DFT results

Q: What does r²SCAN give for an O atom (neighbours Ga at 1.83 Å (which has 4 O), Zn at 2.02 Å (5 O), In at 2.06 Å (5 O)) in glassy InGaZnO4 (quenched structure 5, no defects) (remark: not checked against measurements; a learned potential made the glass)?
A: The initial-state O 1s core-level binding energy shift relative to the O average in the defect-free film is -0.43 eV.